Computed values

δ-Ni2Si(100) slab in which one Ni atom 0.7 Å below the Ni-terminated surface is replaced by S, axes b < a < c, S relaxes off the site by RPBE on rescaled rev-vdW-DF2 geometries (remark: the same calculation in rev-vdW-DF2 missed its lab check on pure metals; run without spin, though it may be magnetic; metastable, as the impurity lies lower away from the site) -> solute segregation energy (zero at the corresponding site 3.8 Å deep, negative where this site is more stable) -1.96 eV
IrNbSi [Pnma], r2SCAN structure, axes b < a < c by LAK -> ρ₀λ product along a (constant mean free path approximation) 51.2 ×10⁻¹⁶ Ω m², b-axis ρ₀λ figure of merit in the constant-mean-free-path approximation 38.4 ×10⁻¹⁶ Ω m², (ρ₀λ)_c, constant mean free path 59.2 ×10⁻¹⁶ Ω m², resistivity × mean free path (constant MFP, based on direction-averaged conductivity) 48.0 ×10⁻¹⁶ Ω m²
aminated monoclinic HfO2(001) with 3.8 nm⁻² of bridging NH2 and 3.8 nm⁻² of bridging OH, etch step *Hf + *OH + HF(g) → *Hf-F + H2O(g) (HF turning OH into H2O), 1.06 nm² cell by rev-vdW-DF2//r²SCAN+rVV10 (remark: not checked against measurements; other bonds change too; the surface is metastable, as it has a lower form) -> ΔEr from isolated reactants to desorbed products -0.28 eV, final-state energy before desorption, relative to the separated reactants -0.56 eV, E_des(product) 0.27 eV
diamond cubic Si [Fd-3m], Ge on Si's site next to interstitial C, charge -1, spin 1/2, about Cs symmetry, nucleus: Si with 1 C at 1.80 Å, 2 Si at 2.32 Å and 1 Ge at 2.47 Å, 3.02 Å from the atom with the most spin by HSE06 (remark: the isotropic part lacks core polarization) -> ²⁹Si Fermi contact term -67.2 MHz, anisotropic HF interaction constant b for ²⁹Si (defined by A∥ = a + 2b) -1.27 MHz
fluorinated α-Al2O3(0001), with 10.2 F per nm², ligand transfer F* + Si(CH3)4 → CH3* + SiF(CH3)3, which hands CH3 to a top Al atom (originally bonded to 2 O and 2 F), 1.37 nm² cell by transition-state theory on r²SCAN+rVV10 (remark: this method missed its lab check on barriers; a higher saddle may lie on the way; the starting site has a lower form) -> log10(k/s⁻¹) from the adsorbed state at 150 °C 0.3, log10(k/s⁻¹) from the adsorbed state at 250 °C 2.6, log10(k/s⁻¹) from the adsorbed state at 350 °C 4.1
an isolated pair of neutral He and Pb atoms, lowest electronic state found by scalar-relativistic r²SCAN -> highest occupied molecular orbital energy at a separation of 2.4 Å -4.18 eV, highest occupied molecular orbital energy at a separation of 2.6 Å -4.19 eV
SiH(NMe2)3 adsorbed on bare Ir(111), coverage 0.98 per nm², intact by rev-vdW-DF2 (remark: the same calculation in r2SCAN+rVV10 missed its lab check; at best metastable, as a reacted form is lower in r2SCAN+rVV10) -> adsorption energy, negative when adsorption is favourable -1.56 eV
threefold-coordinated Ga atom with one dangling bond and three N neighbours, near the interface between SiO2 and the polar faces of Al0.25Ga0.75N, 0.5 Å into the Al0.25Ga0.75N from interface 1, the metal face, (0001), of Al0.25Ga0.75N against SiO2, Fermi level at the VBM of Al0.25Ga0.75N, against H2 molecules by r2SCAN (remark: one site in one model; not checked against measurements) -> E_form(q = +1) with respect to the H-passivated site -1.43 eV, E_form(q = 0) with respect to the H-passivated site 1.02 eV, E_form(q = -1) with respect to the H-passivated site 4.07 eV
interstitial C at the Σ3 (112)[1-10] symmetric tilt grain boundary in CsCl-type RuAl, 2.29 solute atoms per nm² by r²SCAN + Landauer transport (remark: this method missed its lab check on pure metals' clean boundaries) -> ΔγGB (specific resistance change from the clean GB) 0.189 fΩ m², areal resistance 0.844 fΩ m², mean electron reflectivity 53.6 %, Landauer G/A 0.6347 ×10¹⁵ S/m²
Sn-alloyed polar Pca2₁ Hf0.5Zr0.5O2 with Sn on 6.25% of cation sites, stress-free, one quasi-random Hf15Zr15Sn2O64 cell, single domain, axis 1 the long one and 3 along the polarization as counted from fluorite by PBEsol (remark: not checked against measurements) -> C11 347 GPa, C22 381 GPa, C33 369 GPa, C23 123 GPa, C13 99 GPa, C12 137 GPa
reaction 3/2 Rh(s) + O3(g) → 3/2 RhO2(s) by optB88-vdW//rev-vdW-DF2 (remark: not checked against measurements) -> ΔE_elec of reaction -5.94 eV, reaction free energy at 200 °C with each gas at 1 bar -4.82 eV, reaction free energy at 300 °C with each gas at 1 bar -4.60 eV, reaction free energy at 400 °C with each gas at 1 bar -4.38 eV
the reaction SiH2Cl2* → SiHCl2* + H* on Si-terminated tetragonal WSi2(112) by RPBE//rev-vdW-DF2 -> apparent activation energy relative to the gas-phase reactant 0.49 eV
vapor-phase elimination of atomic F from GeOF2 to give GeOF by CCSD(T)//ωB97X-D3(BJ) (remark: not checked against measurements) -> dissociation energy at 0 K 4.66 eV
free pair of neutral nitrogen and bismuth atoms, lowest electronic state found, relative to the separate atoms by scalar-relativistic CCSD(T) (remark: not checked against measurements; lacks spin-orbit coupling, which matters here) -> interatomic potential at 1.4 Å 7.953 eV, interatomic potential at 1.5 Å 2.851 eV, interatomic potential at 1.6 Å -0.193 eV, interatomic potential at 1.8 Å -2.714 eV, interatomic potential at 2 Å -2.524 eV
XeF2 adsorbed on β-Si3N4(0001) with 6.0 OH and 6.0 NH per nm², coverage 0.67 per nm², intact by r²SCAN+rVV10 (remark: the surface is metastable, as it has a lower form; at best metastable, as a reacted form is lower in r2SCAN+rVV10) -> surface deformation energy 0.05 eV, adsorbate contribution to the deformation energy 0.02 eV, interaction term of the adsorption energy, with adsorbate and surface in their deformed geometries -0.57 eV, ΔEc,nl on adsorption (nonlocal dispersion term) -0.20 eV, ΔE_ZPE on adsorption 0.02 eV, highest normal-mode wavenumber of the adsorbate in the harmonic approximation 550 cm^-1
gas-phase reaction [GaMe2F]2 → 2 GaMe2F by CCSD(T)//PBE0-D3(BJ) -> enthalpy change of dissociation at 298 K 163.9 kJ/mol